First-principles data

DFT (r2SCAN) predicts that orthorhombic ScCuSrSe3 (space group Cmcm) (at 300 K) has a cubic anharmonic force as a percentage of the harmonic force at classical thermal displacements of 22, a percentage contribution of four-phonon processes to the scattering of heat-carrying phonons of 12 and a wave-like tunneling share of κL in percent of 9.
DFT (r2SCAN) gives delafossite RhCuO2 (at 300 K) a κph of 81 W/m-K, a lattice contribution to thermal conductivity in the isotopically pure limit of 84 W/m-K, a lattice thermal conductivity at a grain size of 100 nm of 34 W/m-K, a lattice heat diffusivity of 31 mm²/s, an isochoric volumetric heat capacity of 2.65 MJ/(m³ K) and a Cv-weighted anharmonic phonon linewidth as % of frequency of 0.57.
DFT (r2SCAN) predicts that hexagonal RuV3Zr2 (space group P63/mmc) has a Zr-projected mean phonon frequency of 167 cm-1, a V-projected mean phonon frequency of 208 cm-1 and a Ru-projected mean phonon frequency of 170 cm-1.
HSE06+SOC predicts that holes in 1T-HfSe2 (space group P-3m1) has a Seebeck coefficient at 900 K and a carrier concentration of 1e+18 cm⁻³ of 461 uV/K, a Seebeck coefficient at 900 K and a carrier concentration of 1e+19 cm⁻³ of 424 uV/K, a Seebeck coefficient at 900 K and a carrier concentration of 1e+20 cm⁻³ of 237 uV/K and a Seebeck coefficient at 900 K and a carrier concentration of 1e+21 cm⁻³ of 85 uV/K.
r²SCAN+SOC predicts that chalcopyrite AlInAs2 has an a-axis Seebeck coefficient αa (undoped, T = 900 K) of -490 uV/K and a c-axis Seebeck coefficient αc (undoped, T = 900 K) of -465 uV/K.
DFT (r2SCAN) predicts that Ba8CaB6N12 (space group Pm-3m) (remark: has imaginary modes) has an εs of 18.5.
r²SCAN+SOC gives electrons as charge carriers in tetragonal GeS2 (space group I-42d) a Seebeck coefficient at 600 K and a carrier concentration of 1e+18 cm⁻³ of -680 uV/K, a Seebeck coefficient at 600 K and a carrier concentration of 1e+19 cm⁻³ of -482 uV/K, a Seebeck coefficient at 600 K and a carrier concentration of 1e+20 cm⁻³ of -288 uV/K and a Seebeck coefficient at 600 K and a carrier concentration of 1e+21 cm⁻³ of -131 uV/K.
DFT (r2SCAN) predicts that orthorhombic Pd2FeSe2 (space group Ibam) has a NN Fe–Se separation of 2.42 angstrom and a NN Pd–Se separation of 2.53 angstrom.